| Compound | Symmetry | System | Method | Remark | Result |
|---|---|---|---|---|---|
| the gas-phase dissociative electron attachment e⁻ + PCl2(SH) → PCl2⁻ + SH | - | - | PBE0-D3(BJ)//ωB97X-D3(BJ) | not checked against measurements | thermochemical reaction threshold ΔE(0 K) 1.13 eV |
| bilayer van der Waals heterostructure of SnSe2 on GaSe in the antiparallel AbbA BaC configuration | - | sites labeled bottom to top, uppercase for anions and lowercase for cations, strained to the same lattice parameter | rev-vdW-DF2 | not checked against measurements | potential step (top vacuum minus bottom vacuum) -103.8 mV; interlayer shear mode frequency in the rigid-layer approximation 13.4 cm-1; out-of-plane rigid-layer mode frequency 25.9 cm-1 |
| V_O near the Al2SiO5/GaN(0001) interface | - | 0.8 Å into the amorphous Al2SiO5 from interface 1, the Ga face, (0001), of GaN against Al2SiO5, total charge +1, reaction: H in the O vacancy → the vacancy + H on a nearby anion | r2SCAN + harmonic transition-state theory | one path at one site in one model; only H's modes are counted; no tunnelling; not checked against measurements | forward kinetic isotope effect, kH/kD, at 125 °C 2.1; forward kinetic isotope effect, kH/kD, at 400 °C 1.7 |
| the reaction AlClI2* → AlI2* + Cl* on Al/Co-terminated CoAl(110) | - | - | RPBE//rev-vdW-DF2 | this method puts whole depositions too far uphill; an adsorbate has partly split; a bond is so stretched that an adsorbate may be little more than its pieces | ΔrE for separately adsorbed species 0.11 eV |
| fcc Ir(100) roughened by a two-layer-high mound of about one monolayer of its own atoms | - | surface cell area 118 Å² | PBEsol+SOC + Boltzmann transport | the same calculation in r2SCAN missed its lab check | drift-momentum loss fraction 1 − p on electron scattering (specular = 0) 0.874; thickness-normalised excess resistivity Δρ·d for one surface of a thick film 6.72 μΩ cm nm |
| Pt2Al3 | P-3m1 | interstitial Pt, in an open site, not as a dumbbell, lowest such form found | r2SCAN + dilute-defect thermodynamics with r2SCAN vibrations | not checked against measurements | log10 ceq (per lattice site) at 400 °C, stoichiometric composition -10.7; log10 ceq (per lattice site) at 400 °C, Al-rich by 0.2 at.% -17.1; log10 ceq (per lattice site) at 400 °C, Pt-rich by 0.2 at.% -2.5 |
| TiN | #225 | under hydrostatic tension | DFT (r2SCAN) | run without spin, though a magnetic state lies lower at the highest stress | negative pressure −P at an average linear strain of 0.8% 6.74 GPa; negative pressure −P at an average linear strain of 2% 15.5 GPa; negative pressure −P at an average linear strain of 4% 27.1 GPa |
| TiN(001)/amorphous HfO2/TiN(001) | - | Hf atom (bonded to 7 O at 2.05 to 2.81 Å and 1 N at 2.82 Å; bonded to the added O; 2.8 Å into the amorphous HfO2 from the electrode's outer plane) at interstitial O (1.7 Å into the amorphous HfO2 from the electrode's outer plane) in a stack | LAK ΔSCF on r2SCAN geometries | atoms' shifts narrowly missed their lab check; one small model of the interface; the stack has a lower, rebuilt form; includes a wider rearrangement of the stack; atoms move off their sites; without the defect, a final state screened by an electron from the metal, up to 1 eV under the poorly screened one; a final state screened by an electron from the metal, up to 1 eV under the poorly screened one; the frozen core made Hf's shifts 21% too large in test molecules | defect-induced shift in the Hf 4f binding energy of the same atom 1.04 eV |
| gas-phase EI fragmentation of GaH3(C2H4) giving [GaH3]⁺ (a loose complex of fragments) + C2H4 + 2e⁻ | - | - | PBE0-D3(BJ)//ωB97X-D3(BJ) | not checked against measurements | thermochemical reaction threshold ΔE(0 K) 10.48 eV |
| gas-phase dissociative ionization e⁻ + GeMe3(StBu) → GeMe2(StBu) + CH3⁺ + 2 e⁻ | - | - | PBE0-D3(BJ)//ωB97X-D3(BJ) | not checked against measurements | thermochemical reaction threshold ΔE(0 K) 13.18 eV |
| gaseous Se(NEtMe)(OH) | - | name: (ethylmethylamido)(hydroxo)selenium | B2GP-PLYP-D3(BJ)//ωB97X-D3(BJ) | not checked against measurements; the ion is at best metastable | adiabatic ionisation potential (AIP) 7.63 eV |
| ScPtGa | #62 | after r2SCAN structural relaxation, unit cell with b < a < c | r2SCAN + Boltzmann transport with a constant mean free path | this method missed its lab check; the bands' parts of the mean Hall coefficient nearly cancel, so unequal scattering could change even its sign; so anisotropic that a polycrystal's value can lie far from the mean | apparent carrier density 1/(e·abs(⟨RH⟩)) at 295 K 7.96 ×10²² cm⁻³; μH(295 K) per nm of mean free path 0.579 cm2/V·s |
| the gas-phase dissociative electron attachment e⁻ + AlCl(OH) → AlCl⁻ + OH | - | - | PBE0-D3(BJ)//ωB97X-D3(BJ) | not checked against measurements | thermochemical reaction threshold ΔE(0 K) 3.12 eV |
| cyclo[CCHCHCH(O)CHCH]* + * → cyclo[CCCHCH(O)CHCH]* + H* over Mo(110) | - | - | optB88-vdW//rev-vdW-DF2 | the same calculation in rev-vdW-DF2 missed its lab check | activation energy (Ea) relative to the adsorbed reactant state 0.42 eV |
| gas-phase reaction Zr(NMe2)4(NH3) → Zr(NMe2)4 + NH3 | - | - | CCSD(T)//PBE0-D3(BJ) | not checked against measurements | BDE at 298 K 43.1 kJ/mol |
| cyclo[C(CHCH3)CHCHCHCH]* → cyclo[C(CHCH3)CCHCHCH]* + H* on the Si-terminated (111) surface of NiSi2 | - | - | rev-vdW-DF2 | - | r(C···H) of the scissile bond in the transition structure 1.56 Å; ν‡ (magnitude of the imaginary frequency, fixed slab) 1142 cm-1; total net Bader charge of the adsorbed species in the TS geometry -1.57 e; ZPE difference between transition state and initial state -0.17 eV |